Simulation summary

ωB97M-V//ωB97X-D3(BJ) gives the gas-phase dissociative ionization e⁻ + ZrCl3(NEt2) → ZrCl3⁺ + NEt2 + 2 e⁻ (remark: not checked against measurements) a thermochemical threshold at 0 K of 11.72 eV.